rev-vdW-DF2 predicts that monoclinic VO<sub>3</sub> [C2/m, monoclinic] (remark: has imaginary modes; open d shells are described poorly without a U) has a shortest O-O distance of 1.214 Å, a shortest O-V distance of 1.571 Å and a shortest V-V distance of 3.034 Å.
transition-state theory on r2SCAN+rVV10 predicts that the reaction MoOCl4 → MoOCl3* + Cl* at a full inhibitor layer of bis(dimethylamino)dimethylsilane (bound by SiMe2(NMe2)2 → SiC4H12N* + C2H6N*; 1.1 per nm²) on clean TiN(100) (cell footprint 1.78 nm², gas pressure set to 10 Pa) (remark: not checked against measurements; with estimated vibrations) has a Arrhenius activation energy of the reaction from the adsorbed state (400 °C) of 1.02 eV, a log10 of the prefactor of the reaction from the adsorbed state in s⁻¹ (400 °C) of 13.2, a log10 of the rate constant of the reaction from the adsorbed state in s⁻¹ (400 °C) of 5.6, a log10 of the reverse rate constant in s⁻¹ (400 °C) of 12.3 and a log10 of the forward rate per site in s⁻¹, ignoring the reverse reaction (400 °C) of 4.1.
CCSD(T)//ωB97X-D3(BJ) predicts that the gas-phase dissociative electron attachment e⁻ + BMe2(NMe2) → BMe(NMe2) + CH3⁻ (remark: not checked against measurements) has a thermochemical threshold energy at 0 K of 4.27 eV.
HSE06 predicts that nitrogen substituting for oxygen in amorphous indium zinc oxide with In:Zn = 1:2 (O site originally coordinated by three Zn (1.92, 1.99, 2.06 Å) and one In (2.28 Å), E<sub>F</sub> at the CBM, referenced to ½N<sub>2</sub> and ½O<sub>2</sub>) (remark: a learned potential made the glass; not checked against measurements, and a related check on crystals missed; a single hole may be bound too weakly; one site in one model) has a formation energy (charge 0) of 4.34 eV.
ωB97M-V//PBE0-D3(BJ) gives the gas-phase reaction SnH3(CF3) → SnH2(CF3) + H a bond dissociation enthalpy at 298 K of 317.9 kJ/mol, a Gibbs energy of reaction at 298 K and 1 bar of 280 kJ/mol, a Gibbs energy of reaction at 500 K and 1 bar of 254 kJ/mol and a Gibbs energy of reaction at 700 K and 1 bar of 228 kJ/mol.
PBE0-D3(BJ)//ωB97X-D3(BJ) gives the gas-phase dissociation GeFI3 → GeFI2 + I (remark: not checked against measurements) a bond dissociation energy at 0 K of 2.40 eV.
transition-state theory on rev-vdW-DF2//r2SCAN+rVV10 predicts that the reaction HfCp(NMe2)3 → Hf(C5H5)(NMe2)2* + NMe2* (HfCp(NMe2)3 = (cyclopentadienyl)tris(dimethylamido)hafnium) at a full inhibitor layer of butanoic acid (bound by nPrCOOH → C4H7O* + O* + ½ H2; 4.0 per nm²) on clean W(110) (cell footprint 1.48 nm², gas pressure set to 10 Pa) (remark: not checked against measurements; from a constrained structure, not a true saddle; with estimated vibrations) has a log10 of the rate constant of the reaction from the adsorbed state in s⁻¹ (250 °C) of -24.2.
r2SCAN + a Boltzmann size-effect model predicts that MgPd5P [P4/mmm] ((110) top surface, current in that plane and perpendicular to [1-10], single crystal with fully diffuse surfaces) (remark: not checked against measurements; its bulk resistivity comes from a calculation that missed its lab check) has a thin-film resistivity at 295 K (5 nm thick) of 15.7 μΩ cm, a thin-film resistivity at 295 K (10 nm thick) of 12.5 μΩ cm and a thin-film resistivity at 295 K (20 nm thick) of 10.7 μΩ cm.
rev-vdW-DF2 gives an atomic O adlayer on Mo/N-terminated β-Mo<sub>2</sub>N(001) (cell cross-section 1.08 nm^2) (remark: not checked against measurements) a mean formation energy per adsorbate (14.8 per nm², against O2(g)) of -2.78 eV and a mean formation energy per adsorbate (16.7 per nm², against O2(g)) of -2.72 eV.
ωB97X-D3(BJ) gives the gas-phase oxidative addition Ir(MeCp) + H2O → IrH(MeCp)(OH) a Hirshfeld charge on the Ir in the product of 0.15 e.
rev-vdW-DF2//r2SCAN+rVV10 gives the reaction HfCl4 → HfCl3* + Cl* at a full inhibitor layer of ethanol (bound by EtOH → C2H5O* + ½ H2; 4.7 per nm²), less one molecule per cell, on clean Cu(111) (simulation cell cross-section 1.48 nm²) (remark: not checked against measurements; includes a rearrangement of the surface; the inhibitors move aside, over an unknown barrier) an activation barrier (from the adsorbed state) of 0.40 eV.
r2SCAN+rVV10 predicts that tantalum in an interstitial position in 2H-MoSe<sub>2</sub> has a Bader charge of the Ta atom (defect charge +3) of 1.64 e, a Bader charge of the Ta atom (defect charge +2) of 1.42 e and a Bader charge of the Ta atom (defect charge -1) of 1.31 e.
ωB97M-V//ωB97X-D3(BJ) predicts that the gas-phase dissociative ionization e⁻ + MoO2(NMe2) → MoO2⁺ + NMe2 + 2 e⁻ (remark: not checked against measurements) has a thermochemical threshold energy at 0 K of 12.45 eV.
r2SCAN+rVV10 gives lanthanum- and aluminum-doped Pca2_1 ZrO<sub>2</sub> with the two dopants on 3.12% and 3.12% of the cation sites respectively and 1.56% of the O sites vacant for charge compensation (zero stress, one Zr<sub>30</sub>LaAlO<sub>63</sub> SQS supercell, coherent switching path through the t-phase) a mean travel of the anions relative to the cations of 0.516 Å and an effective charge of an anion over its travel of -1.98 e.
ωB97M-V//ωB97X-D3(BJ) gives the gas-phase ion-pair formation e⁻ + ZnEt2(thf) → ZnEt(thf)⁺ + C2H5⁻ + e⁻ (thf: tetrahydrofuran) (remark: not checked against measurements) a thermochemical threshold energy at 0 K of 8.02 eV.
HSE06 ΔSCF on r2SCAN geometries gives a Zn atom (neighbours O at 1.90, 1.98 and 2.03 Å; H at 1.82 Å; nearest metal Zn at 3.02 Å; 1.82 Å from the defect) at an O vacancy holding one H (charge +1; as H on metal; the missing O was bonded to 2 In and 2 Zn; nearest metals Zn at 1.8 Å, Zn at 1.9 Å, In at 2.0 Å, In at 2.6 Å and In at 3.7 Å) in amorphous In-Ga-Zn-O (In:Ga:Zn = 4:2:3) (remark: not checked against measurements; a learned potential made the glass; without the cell's charged background, about 0.2 eV higher per unit of positive charge) a core-level Zn 2p binding-energy shift (relative to its element's mean in the defect-free film) of 0.33 eV.
transition-state theory on r2SCAN+rVV10 gives the etch step *NbBr3 + *Br → NbBr4(g) (the Nb is an adatom, and takes Br from the terrace) on Nb(110) with 0.8 Br/nm² on the terrace (1.23 nm^2 surface supercell) (remark: not checked against measurements; the products lie above the transition state; the saddle may be that of another motion) a log10 of the rate constant of crossing the barrier in s⁻¹ (25 °C) of 4.0, a log10 of the rate constant of crossing the barrier in s⁻¹ (250 °C) of 7.6 and a log10 of the rate constant of crossing the barrier in s⁻¹ (600 °C) of 9.5.
r²SCAN predicts that rhombohedral SrSn<sub>3</sub> [R-3m, rhombohedral] (after r2SCAN structural relaxation) has a mean Fermi velocity of 6.31 ×10⁵ m/s.
B2GP-PLYP-D3(BJ)//ωB97X-D3(BJ) predicts that the gas-phase dissociative ionization e⁻ + c-C4H7F → C4H6F (SMILES F[C]1CCC1) + H⁺ + 2 e⁻ (parent molecule: fluorocyclobutane) (remark: this method's mean absolute error is over its lab check's limit) has a thermochemical threshold energy at 0 K of 17.71 eV.
RPBE gives C substituting for Pd in an off-center position in trigonal Pd<sub>2</sub>Al<sub>3</sub> [P-3m1, trigonal] (remark: not checked against measurements) a formation energy relative to that of C's most stable site (extreme Pd-rich limit, where a native defect costs no energy) of 0.04 eV, a formation energy relative to that of C's most stable site (extreme Al-rich limit, where a native defect costs no energy) of 0.00 eV and a formation energy relative to that of C's most stable site (chemical potentials midway between their two extremes) of 0.00 eV.
LDA gives rocksalt MgO with 4 Mg replaced by Be in a supercell of 16 formula units (one quasi-random cell, (001) film at +2% biaxial strain, space group P1, pseudocubic axes a ≤ b, single domain at 0 K and fixed strain) (remark: the same calculation in r2SCAN+rVV10 missed its lab check; r2SCAN+rVV10 misses the rise in permittivity seen in real (Be,Mg)O films) a mean static permittivity of 10.2, a static permittivity normal to the film of 8.88, a static permittivity along a of 10.7, a static permittivity along b of 11.1 and a static permittivity along c of 8.91.
binary-encounter-Bethe (BEB) theory on Hartree-Fock orbitals with an ωB97M-V threshold predicts that gaseous PCl2(SMe) (name: dichloro(methanethiolato)phosphine) (remark: not checked against measurements) has a total electron-impact ionization cross section at 70 eV of 15.7 Å², a total electron-impact ionization cross section at 100 eV of 15.0 Å², a total electron-impact ionization cross section at 200 eV of 11.5 Å², a total electron-impact ionization cross section at 500 eV of 6.51 Å² and a total electron-impact ionization cross section at 1000 eV of 3.89 Å².
r2SCAN+rVV10 gives a short-circuited VN(111)/HfO<sub>2</sub>(111)/VN(111) capacitor with a ferroelectric Pca2_1 film and N-terminated electrodes (6 cation planes thick, rock-salt VN strained to fit the film, abrupt single-domain model, polarization counted from cubic fluorite, at the interface that the polarization points away from) (remark: not checked against measurements; the electrode is strained by up to 7.3%; an electrode reconstructed) an areal density of contacts from the film's Hf to the electrode's V of 11.1 per nm², a shortest length of contacts from the film's Hf to the electrode's V of 2.99 Å and a mean length of contacts from the film's Hf to the electrode's V of 3.45 Å.
LAK on r2SCAN geometries predicts that an O atom (bonded to 3 Zn; 3.88 Å from the defect) at an O vacancy (charge +2; the missing O was bonded to 4 Zn; nearest metals Zn at 1.9 Å, Zn at 2.3 Å, Zn at 2.3 Å, Zn at 2.6 Å and Zn at 3.1 Å) in amorphous InZnO_x (In/Zn = 1/5) (remark: such values missed their lab check; a learned potential made the glass) has a quadrupole coupling C_Q of ¹⁷O of 3.59 MHz.
LDA predicts that (Be, Si)-codoped w-AlN with Be on 12.5% and Si on 12.5% of cation sites (0 GPa, Al<sub>36</sub>Be<sub>6</sub>Si<sub>6</sub>N<sub>48</sub> quasirandom supercell, single configuration) (remark: not checked against measurements) has a lattice constant a of 3.037 Å and a lattice constant c of 4.868 Å.
ωB97M(2)//PBE0-D3(BJ) predicts that the gas-phase reaction SiH3CH2CHCH2 → CH3CHCH2 + SiH2 (remark: the same calculation in ωB97M-V missed its lab check on main-group barriers) has an activation enthalpy at 298 K (one step) of 290.4 kJ/mol.
rev-vdW-DF2 predicts that the reaction CHCHC* → CHC* + CH* on Mo(110) has a C-C distance in the transition state (breaking bond) of 1.86 Å, a magnitude of the transition state's imaginary frequency (rigid slab) of 355 cm-1, a net Bader charge on the adsorbate in the transition state of -1.88 e and a zero-point correction to the forward barrier of -0.06 eV.
HSE06 on r2SCAN geometries gives a Zn atom (bonded to 4 O; 3.51 Å from the defect) at interstitial H (charge -1; as H on metal; nearest metals Zn at 1.7 Å, In at 1.9 Å, Ga at 2.9 Å, In at 3.1 Å and Ga at 3.5 Å) in a-InGaZnO<sub>4</sub> (cooling rate 270 K/ps) (remark: such values missed their lab check; a learned potential made the glass; usually not the lowest form at this charge; includes a lasting rearrangement of the glass) a quadrupole coupling C_Q of ⁶⁷Zn of 19.4 MHz.
ωB97M-V//ωB97X-D3(BJ) gives the gas-phase reaction BF<sub>3</sub> + HCl → BClF<sub>2</sub> + HF a reaction enthalpy at 298 K of 65.6 kJ/mol, a Gibbs energy of reaction at 100 °C and 1 bar of 62.6 kJ/mol, a Gibbs energy of reaction at 200 °C and 1 bar of 61.7 kJ/mol, a Gibbs energy of reaction at 300 °C and 1 bar of 60.7 kJ/mol and a Gibbs energy of reaction at 400 °C and 1 bar of 59.7 kJ/mol.
r²SCAN predicts that N interstitial at the perfect screw dislocation in cubic Si [Fd-3m, cubic] (Burgers vector 1/2⟨110⟩, line along ⟨110⟩, core structure: glide set, reconstructed with a double period, one defect per 15.4 Å of line) (remark: not checked against measurements) has a transition level above the bulk valence band (0/-1, at the core) of 0.51 eV, a transition level above the bulk valence band (+1/0, in the bulk) of 0.24 eV and a transition level above the bulk valence band (0/-1, in the bulk) of 0.57 eV.
PBE0-D3(BJ)/SMD//B3LYP-D4 gives In–P hydrolysis (cluster: In(OH)<sub>2</sub>(H<sub>2</sub>O)-PH<sub>2</sub>, model for: InP, reagent and solvent: water) (+2 explicit H2O, pure H2O, hydrolysis) (remark: this method missed its lab check; includes the metal's uptake of water; the metal may hold too few waters) a Gibbs energy of the reactant complex relative to the separated reactants (25 °C) of -10.7 kJ/mol, a Gibbs energy of the first transition state relative to the separated reactants (H transfer, 25 °C) of 72.6 kJ/mol, a Gibbs energy of the intermediate relative to the separated reactants (with the bond whole and no new group other than water on the metal, 25 °C) of 35.9 kJ/mol, a Gibbs energy of the second transition state relative to the separated reactants (In-P breaks, 25 °C) of 49.5 kJ/mol and a Gibbs energy of the product complex relative to the separated reactants (25 °C) of 45.7 kJ/mol.
r2SCAN on HSE06 geometries gives a pair made of a carbon vacancy defect and a silicon antisite on the carbon site in 4H-SiC (4H polytype, charge +1, spin 1/2, on the quasi-cubic site of C and the quasi-cubic site of C, about C1 symmetry, nucleus: Si with 4 Si at 2.16 to 2.21 Å, part of the defect, 3.5 Å from the atom with the most spin) a net spin on the atom (in its Voronoi cell) of 0.022 electrons.